Calculated properties

With r2SCAN, we obtain for substitutional I on the Cl site in Rb2WF4Cl2 (C2/m, #12) (substitution level 1/8) a lattice parameter a of 12.42 angstrom, a unit-cell edge length b of 6.335 angstrom, a c lattice constant of 5.102 angstrom, a mean dopant–nearest-neighbour distance of 2.745 angstrom and a ΔV_atom/V_atom of 4.137 %.
Calculations on HfNbIn (I4mm, #107) with r2SCAN yield a lattice parameter a of 3.566 angstrom, a c lattice constant of 9.638 angstrom, a mass per unit volume of 10.47 g/cm3, a mean nearest-neighbour (NN) spacing of 2.959 angstrom and a minimum interatomic distance of 2.954 angstrom.
Calculations on a (10-10) slab of TaMoFe4 (thickness ~8 Å, Ru replacing the outermost Fe atoms) with v2-sregTM (remark: doubtful) yield a workfunction of 4.45 eV.
With HSE06, we obtain for NbWMoCo5 (Amm2, #38) a N(E) within ~0.4 eV of EF of 0.444 states/eV per atom, a near-EF spin polarization of 3.71 % and a largest on-site spin moment of 1.857 μB.
Calculations on Rh8Al (I4/mmm) with PET-OMAD-S (machine-learned potential) yield a frequency of the lowest Γ-point optical mode (negative values denote imaginary frequencies) of 137.9 cm^-1.
With LDA, we obtain for substitutional Pt on the Y site in zircon-type YVO4 (substitution level 1/6) a computed energy gap between occupied and unoccupied states of 0.277 eV.
With r2SCAN, we obtain for Rb8Na4Bi3As (Imm2) a longitudinal acoustic velocity (polycrystalline average) of 2.515 km s⁻¹, a speed of sound (shear waves, polycrystal) of 1.455 km s⁻¹ and a Debye temperature (elastic) of 138.7 K.
With r2SCAN, we obtain for Hf5TiRh4 (P4/mmm, #123) a N(E) within ~0.2 eV of EF of 0.771 states/eV per atom.
Calculations on the (101) surface of Tl2MnCl2Br4 (I4/mmm) (22.8 Å film) with HISS yield a computed electronic band gap of 1.26 eV.
With PBEsol+DMFT, we obtain for the (111) surface of Ti6Ga2O (Fm-3m) (4.6 Å film) a max. long-lived d moment (PM state) of 0.406 μB, a largest instantaneous d-shell magnetic moment of 1.685 μB and an effective mass enhancement of 1.386.
With PBEsol, we obtain for Ba2Rh (P-3m1, #164) a N(E) within ~0.4 eV of EF of 0.637 states/eV per atom.
With r2SCAN+D3(BJ), we obtain for the (100) surface of TiCu3 (Pmmn) (8.5 Å film) a N(E) within ~0.2 eV of EF of 0.725 states/eV per atom.
With HSE06, we obtain for substitutional Si on the C site in orthorhombic Mo2C (25% Si-doped) a N(E) within ~0.4 eV of EF of 0.465 states/eV per atom.
With MS-B86bl, we obtain for Pt substituting for Mg (site 2 of 2) in Mg2SiO4 (P-3m1) (25% Pt) a total magnetization of the cell of 2 μB and a largest on-site spin moment of 1.305 μB.
Calculations on Cs2MgMnF6 (P4/mmm, #123) with PBEsol yield a Debye temperature (elastic) of 357.9 K.
With PBEsol, we obtain for LaAuS2 (10-10) (R-3m, #166) (7.7-Å-thick slab) a surface energy γ of 0.56 J/m^2.
With PBEsol, we obtain for Ba2ZnNAs (010) (P2_1/m, #11) (8.3-Å-thick slab) an ionisation energy of 2.94 eV.
Calculations on Ta2Ni3Al (P63/mmc) with MACE-MPA-0 (machine-learned potential) yield a formation energy from the elements of -0.37 eV atom⁻¹.
Calculations on neutral H in an interstitial position in AuAsTe (P-1, #2) (supercell size: 30 atoms) with HSE06 yield a N(E) within ~0.4 eV of EF of 0.260 states/eV per atom.
With HSE06+D3(BJ), we obtain for an ultrathin sheet of Re2S3Se (P-1, #2) (2-layer-thick film) an electron affinity χ of 4.36 eV.
With PET-OMat-S (machine-learned potential), we obtain for K3RbCdP2 (R3m, #160) a volume per atom of 38.1 Å3/atom.
With rSCAN, we obtain for In2Al4P3Sb3 (P3m1, #156) a formation energy from the elements of -0.37 eV atom⁻¹.
With r2SCAN, we obtain for the (001) surface of ZrCoSi (Pnma) (10.6 Å film) a workfunction of 3.36 eV.
Calculations on a neutral As antisite on the Ga site (site 1 of 3) in In3Ga3As2Sb4 (P3m1, #156) (relative to the pure elements, supercell of 36 atoms) with PET-OMat-S+D3(BJ) (machine-learned potential) yield a formation enthalpy of 1.29 eV.
With HSE06, we obtain for a neutral Ni antisite on the Al site (site 3 of 3) in Y2NiAl8 (P4/mmm, #123) (supercell size: 33 atoms) a N(E) within ~0.4 eV of EF of 0.260 states/eV per atom.
Calculations on NbPtCu (11-20) (P-6m2, #187) (6.5-Å-thick slab) with MACE-MPA-0 (machine-learned potential) yield a surface energy γ of 1.90 J/m^2.
Calculations on a neutral Pt vacancy in MnPt2Cu5 (Pbam) (32-atom cell, from the pure elements) with SevenNet-l3i5 (machine-learned potential) yield a formation enthalpy of 2.06 eV.
Calculations on Pd3Si4 (C2/m, #12) with LDA (remark: doubtful: it includes the strain energy of another functional's geometry) yield a formation energy from the elements of -0.40 eV atom⁻¹.
Calculations on Ba2DySbS6 (Fm-3m) with MACE-MPA-0 (machine-learned potential) yield a bulk modulus B of 65 GPa.
With PBEsol, we obtain for N substituting for O (site 3 of 3) in Ba2LaRuO6 (P-1) (1 in 24) (remark: not the ground state; doubtful: the moment doesn't fit the electron count, so bands are partly filled on this k-mesh) a total magnetization of the cell of 8.778 μB and a largest on-site spin moment of 1.621 μB.
Calculations on substitutional As on the Ge site (site 2 of 2) in BaCaRh2Ge2 (P4mm, #99) (substitution level 1/8) with r2SCAN yield a lattice parameter a of 4.142 angstrom, a c lattice constant of 8.626 angstrom, an average nearest-neighbor distance at the 4-coordinate dopant site of 2.459 angstrom and a ΔV_atom/V_atom of 0.357 %.
With r2SCAN+rVV10, we obtain for substitutional Bi on the Li site (site 2 of 2) in hexagonal LiO (P6_3/mmc, #194) (substitution level 1/16) a substitution energy E_sub of 0.78 eV.